Q: What does r²SCAN+rVV10 give for Cs2GeH4 (P21/m)?
A: The mean Bader basin volume (Cs) is 42.8 Å³, the mean Bader basin volume (Ge) is 32.4 Å³ and the mean Bader basin volume (H) is 14.7 Å³.

Q: What does r2SCAN give for Co₂AuGe₄ (R-3m)?
A: The elastic constant (C11) is 194 GPa, the elastic constant (C12) is 119 GPa, the elastic constant (C13) is 79.5 GPa, the elastic constant (C33) is 273 GPa, the elastic constant (C44) is 41.8 GPa and the elastic constant (C14) is -4.2 GPa.

Task: estimate the r²SCAN+rVV10 result for ordered BaPdGa₀.₅Al₀.₅ (Ibam).
Answer: quadrupole coupling size (Pd) 18.6 MHz, highest NQR line (Pd) 5.57 MHz, field gradient Vzz (Ga) -4.07 ×10²¹ V/m², field gradient's asymmetry (Ga) 0.55, quadrupole coupling size (Ga) 16.8 MHz and highest NQR line (Ga) 8.84 MHz

Q: What does r²SCAN+rVV10 give for C₉H₁₂N₄O (P2₁)?
A: The computed least direct gap is 3.72 eV.